{"compound": "La3Ir2Cu3", "space_group": "Cmcm", "method": "r2SCAN", "mean ε2 over 800–2500 nm (interband only, no Drude term)": 37}
{"compound": "NbPd₁₂Ga₃", "space_group": "P4/mmm, no. 123", "method": "r2SCAN", "mean ε2 over 800–2500 nm (interband only, no Drude term)": 38}
{"compound": "NbMoIr₂", "space_group": "P4/mmm, no. 123", "method": "r2SCAN", "mean ε2 over 800–2500 nm (interband only, no Drude term)": 23}
{"compound": "Ca₂Ir₂Si", "space_group": "C2/c, no. 15", "method": "r2SCAN", "mean ε2 over 800–2500 nm (interband only, no Drude term)": 24}
{"compound": "Ti₂NbAuC", "space_group": "P4/mmm, no. 123", "method": "r2SCAN", "mean ε2 over 800–2500 nm (interband only, no Drude term)": 25}
{"compound": "BaIrSn", "space_group": "P2₁/c, no. 14", "method": "r2SCAN", "mean ε2 over 800–2500 nm (interband only, no Drude term)": 23}
{"compound": "LaRhN", "space_group": "P4₂/mmc, no. 131", "method": "r2SCAN", "mean ε2 over 800–2500 nm (interband only, no Drude term)": 22}
{"compound": "AuSnGeAs", "space_group": "R3m, no. 160", "method": "r²SCAN+rVV10", "mean ε2 over 800–2500 nm (interband only, no Drude term)": 17}
{"compound": "Nb₂CTeSe", "space_group": "P3m1, no. 156", "method": "r²SCAN+rVV10", "mean ε2 over 800–2500 nm (interband only, no Drude term)": 30}
{"compound": "BaMgSn3", "space_group": "I-4m2", "method": "r2SCAN", "mean ε2 over 800–2500 nm (interband only, no Drude term)": 30}
{"compound": "SrNiRuP₂", "space_group": "I4̄m2, no. 119", "method": "r2SCAN", "mean ε2 over 800–2500 nm (interband only, no Drude term)": 23}
{"compound": "Pd₇Cu₄Au", "space_group": "P3̄m1, no. 164", "method": "r2SCAN", "mean ε2 over 800–2500 nm (interband only, no Drude term)": 46}
{"compound": "La₁₀Ge₃P₃", "space_group": "P6̄2m, no. 189", "method": "r2SCAN", "mean ε2 over 800–2500 nm (interband only, no Drude term)": 23}
{"compound": "Ca₃Ir₂As₄", "space_group": "C2/m, no. 12", "method": "r2SCAN", "mean ε2 over 800–2500 nm (interband only, no Drude term)": 24}
{"compound": "Mg2PtSi2", "space_group": "C2/m", "method": "r2SCAN", "mean ε2 over 800–2500 nm (interband only, no Drude term)": 23}
{"compound": "SrPdN", "space_group": "P42/mmc", "method": "r2SCAN", "mean ε2 over 800–2500 nm (interband only, no Drude term)": 6.3}
{"compound": "Pd₆Cu₂Ge", "space_group": "C2/m, no. 12", "method": "r2SCAN", "mean ε2 over 800–2500 nm (interband only, no Drude term)": 56}
{"compound": "Mg₆Ir₃Zn", "space_group": "C2/m, no. 12", "method": "r2SCAN", "mean ε2 over 800–2500 nm (interband only, no Drude term)": 30}
{"compound": "TiNi4Zn3", "space_group": "Pmma", "method": "r2SCAN", "mean ε2 over 800–2500 nm (interband only, no Drude term)": 43}
{"compound": "LiCaSi₂", "space_group": "Pnma, no. 62", "method": "r2SCAN", "mean ε2 over 800–2500 nm (interband only, no Drude term)": 12}
{"compound": "TiNiP2", "space_group": "P4/nmm", "method": "r2SCAN", "mean ε2 over 800–2500 nm (interband only, no Drude term)": 42}
{"compound": "Ba₄PdSi₃", "space_group": "Pmm2, no. 25", "method": "r2SCAN", "mean ε2 over 800–2500 nm (interband only, no Drude term)": 16}
{"compound": "ordered Nb₂Ga₀.₅Al₀.₅", "space_group": "P4/mcc, no. 124", "method": "r2SCAN", "mean ε2 over 800–2500 nm (interband only, no Drude term)": 39}
{"compound": "La₃SiN", "space_group": "Pnma, no. 62", "method": "r²SCAN+rVV10", "mean ε2 over 800–2500 nm (interband only, no Drude term)": 22}